LDA run on defective rutile TiO₂ with 2 O substituted by N and 1 additional O atom removed in a cell of 8 formula units, energetically preferred among the configurations studied, free of stress, space group No. 44 (Imm2), a ≤ b (ideal rutile host axes) (remark: the same calculation in PBEsol on the r2SCAN+rVV10 structure missed its lab check) finished: optical dielectric constant ε_opt (E ∥ a) = 7.04, optical dielectric constant along the b axis = 7.04, optical-frequency dielectric constant for E ∥ c = 8.52
RPBE run on PdLa in Cmcm (remark: not checked against measurements) finished: areal ballistic conductance for transport normal to the (111) plane = 0.624 ×10¹⁵ S/m², orientation-averaged ballistic conductance per unit area = 0.580 ×10¹⁵ S/m²
r2SCAN+rVV10 run on perovskite modification of LaAlO₃, epitaxial (111) film, 0% in-plane biaxial strain, C2/c symmetry, axes apc ≤ bpc ≤ cpc (remark: this method missed its lab check; its symmetry isn't settled; r2SCAN+rVV10 missed a lab check of how strain shifts anatase's soft mode) finished: polar soft-mode frequency ωSM along a = 177 cm^-1, soft-mode frequency (E ∥ b) = 172 cm^-1, polar soft-mode frequency ωSM along c = 172 cm^-1, Δε_soft/ε_ion along a = 0.78, fractional soft-mode contribution to ε_ion along b = 0.42, fractional soft-mode contribution to ε_ion along c = 0.42
r2SCAN+rVV10 run on polar Pca2₁ phase of HfO₂ with 3.12 cat.% In and 3.12 cat.% Ta, zero external stress, single Hf₃₀InTaO₆₄ SQS cell, concerted ferroelectric switching by O migration across the cation layers via Pbcm (remark: not checked against measurements) finished: switching barrier Eb = 165.8 meV per formula unit, energy of the switched state relative to the initial state, with the dopant sites unchanged = -0.1 meV per formula unit, spontaneous polarisation along c, taken as half the switched charge = 68.2 μC cm⁻²
a mean-field microkinetic model on r2SCAN+rVV10//rev-vdW-DF2 (worse than guessing on published processes) run on Rh(CH₂CHCH₂)(CO)₂/AlH(CH₃)₂ thermal ALD of RhAl (Rh(CH₂CHCH₂)(CO)₂ dosed first) on Al/Rh-terminated RhAl(110), doses: 10 Pa for 2 s then 100 Pa for 10 s, with 5 s purges (remark: this model missed its lab check; the model has no sink for the precursor's carbon, so any that stays limits growth; no growth of RhAl, with solid C favoured; that may be false, as this functional puts deposition too far uphill; not yet steady) finished: net Al atom uptake per ALD cycle at 200 °C = 0.0091 atoms/nm², net Rh atom uptake per ALD cycle at 200 °C = 0.00 atoms/nm²
r2SCAN run on ZnO:Sb (P6_3mc, N_Sb = 5.9×10²⁰ cm⁻³, substitutional on 1.39% of the Zn sublattice), neutral impurities periodically arranged on sites of 3m symmetry, undoped crystal's r2SCAN cell dimensions, no spin-orbit interaction (remark: the same calculation in HSE06 missed its lab check; another form is close in energy, and other methods may prefer it) finished: optical effective mass for E ∥ c (pure host, rigid bands, equal electron count) = 0.385 mₑ, optical effective mass perpendicular to the c axis (undoped host, rigid bands, same electron concentration) = 0.401 mₑ
a collision-limit estimate on ωB97M(2)//PBE0-D3(BJ) with Lindemann falloff run on the gas-phase reaction RuOF4 → RuF4 + O (remark: not checked against measurements; the products need a change of spin) finished: log10 of an upper bound on the rate constant in s⁻¹ at 300 °C, in 100 Pa of N₂ = -17.0
ωB97X-D3(BJ) run on gaseous WI5⁺, singlet, cation of: tungsten pentaiodide (remark: a ground state's spin is unsure; the ion may have a lower form) finished: Hirshfeld charge q(W) = 0.29 e, minimum Hirshfeld charge on a single I atom = 0.03 e, most positive Hirshfeld charge on a single I atom = 0.19 e
HSE06 run on zinc-blende GaAs in F-43m, Be on Ga's site, charge -1 finished: Be–As distance to the 4 nearest As neighbors = 2.29 Å, Be–As stretching force constant for the 4 nearest As neighbors = 3.9 eV/Å²
HSE06 on r2SCAN geometries run on CdTe in F4̄3m, Ca replacing Cd at the coherent twin interface with (111) twin plane, twinned by rotation, not reflection, net charge 0 (remark: not checked against measurements) finished: segregation energy at the site closest to the fault plane (negative = bound) = -0.018 eV, segregation energy at the lowest-energy site near the fault (negative = bound) = -0.023 eV
r2SCAN+rVV10 run on vacuum-separated HfO₂ (111) slab containing 5 cation planes and constructed from the non-centrosymmetric orthorhombic structure (space group Pca2_1), bulk P along [001], HF surface density of 1 per 45 Å² on each of the two faces (remark: not checked against measurements) finished: ΔE_bulk of the parent phase relative to the m-phase (P21/c) = 44.8 meV per cation
ωB97X-D3(BJ) run on gaseous HOCO⁻, singlet, anion of: hydroxyformyl radical finished: q_Hirshfeld(OH group) = -0.27 e, Hirshfeld charge q(C) = -0.29 e, Hirshfeld atomic charge of the O with no bonds to H = -0.44 e
PBE0-D3(BJ)//ωB97X-D3(BJ) run on gas-phase ion-pair formation e⁻ + Ta(NtBu)(NEt2)3 → Ta(NtBu)(NEt2)2⁻ + NEt2⁺ (rearranged) + e⁻ (remark: not checked against measurements) finished: thermochemical reaction threshold ΔE(0 K) = 8.64 eV
HSE06 + one-dimensional multiphonon theory run on hexagonal GaN, Sb-on-N substitution, total magnetic moment 2 μB for q = +2 and 1 μB for q = +1 (remark: the spin is unsure; from an extrapolated curve; such values missed their lab check badly, and real capture can be far faster) finished: σp (direct multiphonon, 300 K, q = +1) = 1.2e-16 cm², σp (direct multiphonon, 150 K, q = +1) = 2.6e-17 cm², σp (direct multiphonon, 450 K, q = +1) = 2.2e-16 cm², hole capture coefficient Cp at 300 K by direct multiphonon capture, initial charge state +1 = 1.2e-09 cm³/s, activation energy of the hole capture cross section near 300 K for charge state +1 = 0.05 eV
rev-vdW-DF2 run on adsorbed SiCl(CH₃)₃ on Ru(0001) finished: shortest adsorbate-to-substrate Cl–Ru bond distance = 2.55 Å, longest carbon-silicon bond length in the adsorbate = 1.87 Å, Si–Cl bond length in the adsorbate = 2.16 Å
B3LYP-D4/C-PCM run on first transition state in the aqueous cleavage of the Si-N bond of Si(SiH3)(NH2)2-NHSiH3 (a cluster model of silicon-rich nitride) by water (helped by H3PO4), 3 further explicit waters, etchant at 1 mol/L, associative path; at this point: Si-O forms finished: Si(central)–N(leaving) bond length = 1.746 Å, absolute value of the imaginary frequency = 70 cm^-1, r(Si–O, forming) = 2.535 Å, bond angle between the attacking and departing groups = 82 °
RPBE//rev-vdW-DF2 run on Ta(CH₃O)₂N(a) → Ta(CH₃O)₂(a) + N(a) step on an ε-TaN(101̄1) slab terminated by N (remark: this method puts whole depositions too far uphill) finished: reaction energy with each species adsorbed separately = 0.93 eV
optB88-vdW//r2SCAN+rVV10 run on W(110) with a (2×1) overlayer of 0.5 ML O in threefold hollow sites, reaction aniline → NHPh* + H* (by N-H scission, on the surface's metal atoms), simulation cell cross-section 1.13 nm² (remark: r2SCAN+rVV10 missed its lab check on barriers) finished: activation barrier from the adsorbed state = 1.18 eV, apparent barrier (transition state vs. separated reactants) = -0.12 eV
optB88-vdW//r2SCAN+rVV10 run on pristine Co(0001), reaction [C6H17N2Si]* + Ru(EtCp)2 → EtCp* + [C6H17N2Si]Ru(EtCp)* (Ru(EtCp)2 = bis(ethylcyclopentadienyl)ruthenium) at a full inhibitor layer of bis(dimethylamino)dimethylsilane (bound by SiMe2(NMe2)2 → SiC6H17N2* + ½ H2; 0.7 per nm²), simulation cell cross-section 1.47 nm² (remark: not checked against measurements) finished: ΔE_rxn (separated reactants → adsorbed products) = -0.04 eV
ωB97M-V/C-PCM//B3LYP-D4 with no outer waters and a literature proton hydration energy run on aqueous half-reaction [VO(OH)(H2O)4]²⁺ + e⁻ ⇌ [VO(OH)(H2O)4]⁺ (remark: the same calculation in ωB97M-V/SMD missed its lab check) finished: standard potential E° vs. SHE = 2.21 V
optB88-vdW//r2SCAN+rVV10 run on pristine Mo(110), reaction MoO2Cl2 → MoO2Cl* + Cl* at a full inhibitor layer of N,N-dimethylaniline (bound by PhNMe2 → C8H10N* + ½ H2; 2.0 per nm²), less one molecule per cell,, simulation cell cross-section 1.54 nm² (remark: not checked against measurements) finished: ΔE_rxn (separated reactants → adsorbed products) = -4.60 eV
PBE0-D3(BJ) run on gas-phase reaction BeI2 → BeI + I finished: Be-I bond length to the leaving ligand in the reactant = 2.159 Å, overall Wiberg-Mayer bond order between the leaving ligand and the rest of the complex = 0.66, reciprocal of the compliance constant of the bond that breaks = 208 N/m, q_Bader(LG), reactant (LG = leaving group) = -0.81 e, electronic bond dissociation energy without fragment relaxation = 412 kJ/mol
transition-state theory on r2SCAN+rVV10 run on bare Pt(111), (1-ethyl-1,4-cyclohexadiene)(ethylbenzene)ruthenium adsorbed, 1.07 nm² cell (remark: crowded by its periodic images; its electronic state is in doubt; the adsorbed molecule has a nearly broken bond) finished: Ea(molecular desorption, 250 °C) in the Arrhenius rate law = 3.63 eV, log10 of the pre-exponential factor for molecular desorption in s⁻¹ at 250 °C = 20.4, log10[k_des,mol (s⁻¹)] at 150 °C = -22.9, log10[k_des,mol (s⁻¹)] at 250 °C = -14.6, log10[k_des,mol (s⁻¹)] at 350 °C = -9.0, log10[k_des,mol (s⁻¹)] at 450 °C = -5.0
rev-vdW-DF2 run on elementary step SiHBr₃* + * → SiBr₃* + H* on TaSi₂(101̄2) with Si termination (remark: this method missed its lab check; the saddle is mainly another motion than the bond's breaking) finished: forward activation barrier from the adsorbed reactant = 0.08 eV, transition-state energy referenced to the vapor-phase reactant = -0.42 eV
HSE06 run on alpha-quartz SiO₂, Hg-on-Si substitution, total magnetic moment 1 μB for q = +1 and 0 μB for q = 0 (remark: it has rearranged away from the named sites; the same atoms are lower as another defect) finished: transition level ε(+1/0) measured from the VBM = 0.71 eV, transition level ε(+1/0) measured down from the CBM = 7.12 eV
r2SCAN-D4//ωB97X-D3(BJ) run on SCl⁻ + SCl channel of DEA to gaseous S₂Cl₂, parent molecule: disulfur dichloride (remark: not checked against measurements) finished: thermochemical reaction threshold ΔE(0 K) = 0.38 eV
scalar-relativistic MP2 run on isolated neutral Pd–Pt diatomic system, lowest electronic state found, unrestricted calculation (remark: unlike r2SCAN's) finished: net number of unpaired electrons at 1.6 Å = 0.00, net number of unpaired electrons at 1.8 Å = 0.00, net number of unpaired electrons at 2 Å = 0.00, net number of unpaired electrons at 2.2 Å = 0.00
HSE06 on r2SCAN+rVV10 geometries run on B1-phase AlN with Sc occupying 50% of cation sites, no applied stress, one SQS realization with cell contents Al₂₄Sc₂₄N₄₈ (remark: the same calculation in r2SCAN+rVV10 missed its lab check) finished: relative energy with respect to the wurtzite phase = -108.0 meV per formula unit
r2SCAN run on Al in Fm3̄m, [221] tensile deformation with full transverse and shear relaxation finished: Cauchy stress at 1% tensile strain = 1.14 GPa, Cauchy stress at 2.5% tensile strain = 2.68 GPa, Cauchy stress at 5% tensile strain = 4.86 GPa, Cauchy stress at 7.5% tensile strain = 6.40 GPa, Cauchy stress at 10% tensile strain = 7.22 GPa, Cauchy stress at 12.5% tensile strain = 7.34 GPa
harmonic transition-state theory on RPBE//rev-vdW-DF2 run on reaction MoH2(Cp)* → MoH(Cp)* + H* on Si-terminated hexagonal MoSi2(10-11) finished: log10 of the forward rate constant in s⁻¹ at 200 °C = 10.7, log10 of the forward rate constant in s⁻¹ at 300 °C = 11.2, log10 of the forward rate constant in s⁻¹ at 400 °C = 11.5, log₁₀(k_−1/s⁻¹), reverse step, per site with θ = 1 for each reacting adsorbate, T = 300 °C = 9.3
r2SCAN run on a-InGaZnO₄ at a low density of 5.53 g/cm³, O atom (bonded to 3 In; 3.32 Å from the defect) at an O vacancy (charge 0; the missing O was bonded to 4 In; nearest metals In at 2.0 Å, In at 2.1 Å, In at 2.5 Å, In at 2.5 Å and Ga at 3.5 Å) (remark: such values missed their lab check; a learned potential made the glass) finished: ¹⁷O quadrupolar coupling constant C_Q = 5.16 MHz, quadrupolar asymmetry = 0.40
HSE06 ΔSCF on r2SCAN geometries run on amorphous indium gallium zinc oxide with an atomic ratio of In:Ga:Zn = 2:1:2, Ga atom (neighbours O at 1.84, 1.85, 1.88 and 1.90 Å; nearest metal Zn at 2.89 Å; 3.3 Å from the defect) at an O vacancy (charge +2; the missing O was bonded to 2 In, 1 Ga and 1 Zn; nearest metals Zn at 1.9 Å, Ga at 2.0 Å, In at 2.4 Å, In at 2.6 Å and Ga at 3.3 Å) (remark: not checked against measurements; a learned potential made the glass; without the cell's charged background, about 0.2 eV higher per unit of positive charge) finished: Ga 2p chemical shift in binding energy, referenced to the average of all Ga sites in the defect-free film = 0.39 eV